GaAl3P3Bi in R3m | HISS+SOC | frequency of the lowest Γ-point optical mode (negative values denote imaginary frequencies) 88.01 cm-1
trigonal AuAg<sub>5</sub>Sn<sub>6</sub> in P-3m1 | PET-OMat-S (machine-learned potential) | frequency of the lowest Γ-point optical mode (negative values denote imaginary frequencies) 26.25 cm-1
tetragonal CrNi<sub>6</sub>Al in P4/mmm | MACE-MPA-0 (machine-learned potential) | frequency of the lowest Γ-point optical mode (negative values denote imaginary frequencies) 142.3 cm-1
tetragonal TaRh in P4/mmm | PET-OMat-S (machine-learned potential) | frequency of the lowest Γ-point optical mode (negative values denote imaginary frequencies) 131.4 cm-1
KNaBeGeI6 in R3 | PET-MAD-S 1.6+D3(BJ) (machine-learned potential) | frequency of the lowest Γ-point optical mode (negative values denote imaginary frequencies) 22.53 cm-1
orthorhombic Lu<sub>4</sub>PdPtN<sub>4</sub> in Cmmm | PET-OMat-S (machine-learned potential) | frequency of the lowest Γ-point optical mode (negative values denote imaginary frequencies) 80.46 cm-1
tetragonal CaIn<sub>2</sub>As in P4/mmm | HSE06 hybrid DFT | frequency of the lowest Γ-point optical mode (negative values denote imaginary frequencies) -88.03 cm-1
orthorhombic MgZnLa<sub>2</sub>Sn<sub>2</sub> in Immm | PET-MAD-S 1.6 (machine-learned potential) | frequency of the lowest Γ-point optical mode (negative values denote imaginary frequencies) -49.34 cm-1
trigonal ScSn<sub>2</sub>N<sub>3</sub> in P-3m1 | DFT (PBEsol) | frequency of the lowest Γ-point optical mode (negative values denote imaginary frequencies) -564.5 cm-1
Hf2CSb in P63/mmc | optPBE-vdW | frequency of the lowest Γ-point optical mode (negative values denote imaginary frequencies) 56.03 cm-1
Co6BGe2 in P-62m | PET-OMat-S (machine-learned potential) | frequency of the lowest Γ-point optical mode (negative values denote imaginary frequencies) 104.5 cm-1
tetragonal Fe<sub>2</sub>Ni<sub>9</sub>Sn in P4/mmm | rVV10 | frequency of the lowest Γ-point optical mode (negative values denote imaginary frequencies) 94.61 cm-1
trigonal CoNi<sub>3</sub>TaGe in P3m1 | MACE-MPA-0 (machine-learned potential) | frequency of the lowest Γ-point optical mode (negative values denote imaginary frequencies) 84.67 cm-1
tetragonal VAu in P4/mmm | DFT (PBEsol) (remark: not the ground state; doubtful) | frequency of the lowest Γ-point optical mode (negative values denote imaginary frequencies) 161.1 cm-1
monoclinic InGaAlSb<sub>3</sub> in Cm, +3% strain applied along the [001] axis | r2SCAN meta-GGA | frequency of the lowest Γ-point optical mode (negative values denote imaginary frequencies) 49.78 cm-1
hexagonal NaGaAsH in P6<sub>3</sub>mc | r2SCAN meta-GGA | frequency of the lowest Γ-point optical mode (negative values denote imaginary frequencies) 49.98 cm-1
rhombohedral Al<sub>2</sub>SiSe in R-3m | DFT (PBEsol) | frequency of the lowest Γ-point optical mode (negative values denote imaginary frequencies) 77.85 cm-1
rhombohedral Mn<sub>2</sub>Co<sub>3</sub>GaS<sub>8</sub> in R-3m | MACE-MPA-0 (machine-learned potential) (remark: not the ground state) | frequency of the lowest Γ-point optical mode (negative values denote imaginary frequencies) 89.26 cm-1
orthorhombic Li<sub>3</sub>Ba<sub>2</sub>SrAsSb<sub>2</sub> in Amm2 | PET-OMat-S (machine-learned potential) | frequency of the lowest Γ-point optical mode (negative values denote imaginary frequencies) 16.91 cm-1
tetragonal BaMn<sub>2</sub>Al<sub>2</sub> in I4/mmm | HSE06 hybrid DFT | frequency of the lowest Γ-point optical mode (negative values denote imaginary frequencies) 93.96 cm-1
tetragonal Hf<sub>4</sub>FeIr<sub>3</sub> in I4/mmm | DFT (PBEsol) | frequency of the lowest Γ-point optical mode (negative values denote imaginary frequencies) 80.98 cm-1
tetragonal V<sub>5</sub>ReRu<sub>4</sub> in P4/mmm | MACE-MPA-0 (machine-learned potential) | frequency of the lowest Γ-point optical mode (negative values denote imaginary frequencies) 63.51 cm-1
M-carbon (C) in C2/m | DFT-LDA | frequency of the lowest Γ-point optical mode (negative values denote imaginary frequencies) 483.6 cm-1
orthorhombic Hg<sub>3</sub>ZnSe<sub>3</sub>Te in Pmm2 | MACE-MPA-0 (machine-learned potential) | frequency of the lowest Γ-point optical mode (negative values denote imaginary frequencies) 15.73 cm-1